Simulation summary

When rutile-type TiO2(110) covered by TiN(001) is calculated with r2SCAN+rVV10, the interface distance d_int is 2.06 angstrom. When MgF2(101) covered by Zr(0001) is calculated with r2SCAN+rVV10, the interface distance d_int is 2.34 angstrom. When BaO-terminated BaZrO3(001) covered by Sn(100) is calculated with r2SCAN+rVV10, the interface distance d_int is 2.89 angstrom. When LaAlO3(10−10) covered by Nb(110) is calculated with r2SCAN+rVV10, the interface distance d_int is 1.46 angstrom.